Simulation summary

When an O atom (bonded to 1 In, 1 Ga and 1 Zn; 3.68 Å from the defect) at interstitial H (charge +1; as a hydroxyl; nearest metals In at 2.6 Å, In at 2.6 Å, Zn at 3.7 Å, Zn at 3.7 Å and Zn at 3.8 Å) in a-InGaZnO4 (low density, 4.75 g/cc) is calculated with HSE06 on r2SCAN geometries (remark: such values missed their lab check; a learned potential made the glass), the ¹⁷O quadrupolar coupling constant C_Q is 6.11 MHz.